Calculated properties

With r2SCAN+rVV10, we obtain for Sr2MnHfSe5 (Cmc21) (at 300 K) a median heat-carrier speed in the most thermally conductive direction of 1.3 km s⁻¹ and a median heat-carrier lifetime in the most thermally conductive direction of 5.9 ps.
Calculations on tetragonal BiOCl (P4/nmm) (at 300 K) with r2SCAN+rVV10 yield a median heat-carrier speed in the most thermally conductive direction of 1.8 km s⁻¹ and a median heat-carrier lifetime in the most thermally conductive direction of 7.0 ps.
Calculations on LaBiO2Te (I4mm) (at 300 K) with DFT-r2SCAN yield a κ-weighted median phonon group velocity for transport along the least conductive direction of 1.3 km s⁻¹ and a median heat-carrier lifetime in the least thermally conductive direction of 4.9 ps.
Calculations on RbSc₅Te₈ (C2/m) (at 600 K) with r2SCAN+rVV10 yield a κ-weighted median phonon group velocity for transport along the least conductive direction of 1.1 km s⁻¹ and a median heat-carrier lifetime in the least thermally conductive direction of 6.8 ps.
With DFT-r2SCAN, we obtain for AsPO5 (P212121) (at 600 K) a median heat-carrier speed in the most thermally conductive direction of 3.3 km s⁻¹ and a median heat-carrier lifetime in the most thermally conductive direction of 3.8 ps.
Calculations on Sm4N2S3 (C2/m) (at 600 K) with DFT-r2SCAN yield a median heat-carrier speed in the most thermally conductive direction of 1.9 km s⁻¹ and a median heat-carrier lifetime in the most thermally conductive direction of 7.7 ps.
Calculations on Rb₂AgVSe₄ (Fddd) (at 300 K) with r2SCAN+rVV10 yield a κ-weighted median phonon group velocity for transport along the least conductive direction of 0.89 km s⁻¹ and a median heat-carrier lifetime in the least thermally conductive direction of 5.7 ps.
With r2SCAN+U, we obtain for Mg₃MnO₂(BO₃)₂ (C2/m) (at 300 K) a κ-weighted median phonon group velocity for transport along the least conductive direction of 3.3 km s⁻¹ and a median heat-carrier lifetime in the least thermally conductive direction of 12 ps.